{"formula": "clean InN(0001)-2×2 with In adatoms", "case": "neutral Mg atom on In's site, 1.30 nm² cell", "xc": "r²SCAN+rVV10", "remark": "includes a rearrangement of the surface; the polar slab has an unscreened field", "Bader charge of the Mg atom (in the top atomic layer (a site that bears an adatom)) [e]": 1.68}